DFT results

alpha-gallium(III) nitride, point defect Au(Ga), isotropic average, defect density 1e20 cm-3, +1 charge state, 3 unpaired spins, electron-phonon scattering not included; PBEsol (partly with r2SCAN force constants) + T-matrix and Boltzmann transport (remark: the same calculation in r2SCAN missed its lab check on dopants that give free carriers; the defect's scattering is probably a little low; leaves out scattering by the defect's spin or reorientation; from a small supercell, whose images affect the defect strongly); κ_L (300 K, defect IFC perturbation only): 127 W/mK
wurtzite-type Al0.75Sc0.25N doped with titanium on 8.33% of the cation sites and carbon on 8.33% of the anion sites, fully relaxed Al32Sc12Ti4C4N44 supercell, one special quasi-random structure; r2SCAN+rVV10; volume/cation: 22.85 Å³; c/a: 1.521; mean internal coordinate u: 0.3974
free pair of neutral magnesium and barium atoms, ΔE = E_pair − ΣE_atom, lowest electronic state identified; scalar-relativistic r2SCAN (remark: not checked against measurements); energy relative to the separated atoms at R = 0.2 Å: 11530.7 eV; energy relative to the separated atoms at R = 0.25 Å: 7121.1 eV; energy relative to the separated atoms at R = 0.3 Å: 4740.9 eV; energy relative to the separated atoms at R = 0.35 Å: 3272.5 eV; energy relative to the separated atoms at R = 0.4 Å: 2303.3 eV; energy relative to the separated atoms at R = 0.45 Å: 1667.3 eV
gas-phase protolytic ligand exchange between MoF6 and HN(CH3)2 forming Mo(N(CH3)2)F5 and HF; PW6B95-D3(BJ)//ωB97X-D3(BJ) (remark: the same calculation in ωB97M-V missed its lab check on transition metals' reaction enthalpies); enthalpy change from reactants to products at 298 K: -22.0 kJ/mol
H solute at the (11-22)[1-100] STGB in hcp Ru, solute coverage 1.06 atoms/nm²; RPBE (remark: the same calculation in r2SCAN missed its lab check); strongest-binding-site segregation energy, relative to the most stable site in bulk Ru (negative if bound): -0.10 eV
H atom transfer from adsorbed CH3 to the Al-terminated Al3Ta(110) surface, leaving CH2*; rev-vdW-DF2; transition-state C–H bond length for the bond being broken: 1.67 angstrom; magnitude of the imaginary frequency at the transition state in the rigid-slab approximation: 928 1/cm; Q_ads^TS (Bader, net): -1.60 e; E_ZPE(TS) − E_ZPE(IS): -0.18 eV
aqueous etch step in which OH⁻ breaks the Si-O bond of the Al-silicate cluster Si(OH)3-OAl(OH)2(H2O), with 3 extra explicit water molecules and 1 M etchant, via an associative route; ωB97M-V/C-PCM//B3LYP-D4 (remark: this method missed its lab check; the change with temperature is unreliable; the metal has fewer neighbors than in many solids, so may react far more easily than its film; the metal may hold too few waters; forms with a further bridge, which can be much lower, were left out); log10 of the pseudo-first-order Eyring rate constant per bond in s⁻¹ at 80 °C and 1 mol/L etchant: -5.2
N-Si2 dangling bond near the polar Al0.25Ga0.75N/Si3N4 interfaces, 5.5 Å into the amorphous Si3N4 from interface 1, the metal face, (0001), of Al0.25Ga0.75N against Si3N4, total charge 0, reaction: N• + H2 → N-H + H; DFT-HSE06 (remark: one path at one site in one model; an end point may not be fully relaxed; the path dips below its end; not checked against measurements); reaction energy: -1.11 eV
amorphous-phase InGaZnO4, O atom (bonded to 1 In, 1 Ga and 2 Zn; 3.93 Å from the defect) at an O vacancy holding one H (charge -1; as H on metal; the missing O was bonded to 3 In and 1 Zn; nearest metals In at 2.1 Å, Zn at 2.3 Å, In at 2.5 Å, In at 2.8 Å and Ga at 3.0 Å); DFT-r2SCAN (remark: not checked against measurements; a learned potential made the glass; it may ionize in a larger cell; metals trap two of the electrons, and in HSE06 such forms are almost never as stable as charge +1; includes a lasting rearrangement of the glass; without the cell's charged background, about 0.2 eV higher per unit of positive charge; with the core hole its sign may differ); O 1s binding energy shift in the initial-state approximation, relative to the O mean in the pristine film: 0.58 eV; initial-state O 1s core-level shift (CLS) from the same atom's binding energy in the pristine structure: -0.01 eV
gas-phase reaction Zr(N(CH3)2)4 + HOSiH2OSiH2OH → Zr(OSiH2OSiH2OH)(N(CH3)2)3 + HN(CH3)2, second reactant: a molecular model of a pair of neighbouring silanols; surface modeled: silica; ωB97X-D3(BJ) (remark: a species has a lower, rearranged form); length of the newly formed Zr–O bond in the first product: 1.99 angstrom; Mayer bond order of the new Zr-O bond in the first product: 0.79; length of the newly formed H–O bond in the first product: 0.98 angstrom; Mayer bond order of the new H-O bond in the first product: 0.86; Hirshfeld charge q(Zr) in the first product: 0.72 e
NiAl (space group Pm-3m), 0.2 at.% excess Al; PBEsol + transition-state theory with r2SCAN vibrations (remark: the same calculation in r2SCAN missed its lab check on diffusion in compounds; a lower path may exist); E_a of the formula-unit net-transport diffusivity (not tracer) at 300 °C: 3.31 eV; log10 of the mass-transport (not tracer) diffusion coefficient of whole formula units in cm²/s at 100 °C: -45.5; log10 of the mass-transport (not tracer) diffusion coefficient of whole formula units in cm²/s at 300 °C: -30.4; log10 of the mass-transport (not tracer) diffusion coefficient of whole formula units in cm²/s at 400 °C: -26.0
Al(CH3)ClI(ads) → Al(CH3)I(ads) + Cl(ads) on Al3Sc(111) with mixed Al/Sc termination; r2SCAN+rVV10//rev-vdW-DF2 (remark: the same calculation in rev-vdW-DF2 missed its lab check); transition-state energy relative to the adsorbed reactant: 0.38 eV; transition-state energy referenced to the vapor-phase reactant: -1.77 eV